{"compound": "V2Mn2O5F7", "space_group": "C2", "method": "DFT (r2SCAN)", "largest spin moment on one atom [μB]": 3.410}
{"compound": "Cs2Li3CrO4", "space_group": "Ibam", "method": "DFT (r2SCAN)", "largest spin moment on one atom [μB]": 2.740}
{"compound": "Cd4MnSe5", "space_group": "R3m", "system": "at 2 GPa", "method": "revPBE", "largest spin moment on one atom [μB]": 4.697}
{"compound": "Ba3NiO4F", "space_group": "I4/mcm", "method": "PBE+U", "largest spin moment on one atom [μB]": 2.020}
{"compound": "Sr2NiGe3", "space_group": "Pnnm", "method": "DFT (PBE)", "largest spin moment on one atom [μB]": 0.000}
{"compound": "Li2NbOsO6", "space_group": "R3", "method": "DFT (r2SCAN)", "largest spin moment on one atom [μB]": 2.081}
{"compound": "Ca2TiRuO6", "space_group": "P4/mmm", "system": "on the lattice of Sr2TiRuO6", "method": "hybrid DFT (HSE06)", "remark": "doubtful", "largest spin moment on one atom [μB]": 1.143}
{"compound": "LiFeS2", "space_group": "C2/m", "method": "DFT (PBEsol)", "largest spin moment on one atom [μB]": 0.902}
{"compound": "SrFeCu9P4", "space_group": "C2/m", "method": "DFT (PBE)", "largest spin moment on one atom [μB]": 1.250}
{"compound": "La2YTiO6", "space_group": "P3m1", "method": "DFT (PBEsol)", "remark": "doubtful", "largest spin moment on one atom [μB]": 0.838}
{"compound": "CrMnP2S6", "space_group": "C2", "system": "+0.5% biaxial strain in the (001) plane", "method": "DFT (LDA)", "largest spin moment on one atom [μB]": 3.765}
{"compound": "MnIn2TiO6", "space_group": "P-6m2", "system": "-2% uniaxial strain along [11-20]", "method": "revPBE", "largest spin moment on one atom [μB]": 3.440}
{"compound": "Cs4NiGe2O7", "space_group": "P-1", "method": "PBE+U", "largest spin moment on one atom [μB]": 1.750}
{"compound": "Cs4Co3NiF12", "space_group": "I4/mmm", "method": "PBE+U", "largest spin moment on one atom [μB]": 2.790}
{"compound": "Na2CaV2O7", "space_group": "I4/mmm", "method": "PBE+U", "largest spin moment on one atom [μB]": 0.000}
{"compound": "manganese(II) sulfide", "space_group": "R-3m", "system": "+3% biaxial strain in the (10-10) plane, other dimensions held", "method": "DFT (PBEsol)", "largest spin moment on one atom [μB]": 4.126, "energy relative to the unstrained cell [meV/atom]": 16.01, "mean in-plane stress, positive in tension [GPa]": 5.250, "lab value": "unstrained MnS (α, Fm-3m): ordered moment = 5 μB (for Mn, low temperature, neutron diffraction)"}